DFT results

Q: What does DFT-HSE06 give for aluminum at the hafnium position paired with strontium at the hafnium position in baddeleyite-type hafnium oxide (remark: the host may rearrange around Al_Hf–Sr_Hf(0); the host may rearrange around Sr_Hf(0))?
A: The pair binding energy (energy cost of separating the pair) for neutral pair from neutral constituents is 1.59 eV.

Q: What does PBE0 give for Al on Zr's site next to Mg on Zr's site in monoclinic ZrO2 [P21/c] (remark: the host may rearrange around Al_Zr–Mg_Zr(-1))?
A: The pair binding energy (energy cost of separating the pair) for Al_Zr^{-1} + Mg_Zr^{0} -> (Al_Zr-Mg_Zr)^{-1} is 1.11 eV.

Task: estimate the DFT-r2SCAN result for indium at the gallium position paired with oxygen at the nitrogen position in wurtzite gallium nitride [P6_3mc].
Answer: pair binding energy (energy cost of separating the pair) for In_Ga^{0} + O_N^{+1} -> (In_Ga-O_N)^{+1} 0.14 eV

Q: What does DFT-HSE06 give for aluminum at the silicon position paired with nitrogen at the carbon position in 4H-silicon carbide?
A: The pair binding energy (energy cost of separating the pair) for E_F at the VBM is 0.89 eV, the pair binding energy (energy cost of separating the pair) for E_F at midgap is 1.06 eV, the pair binding energy (energy cost of separating the pair) for E_F at the CBM is 1.06 eV and the pair binding energy (energy cost of separating the pair) for neutral pair from neutral constituents is 4.03 eV.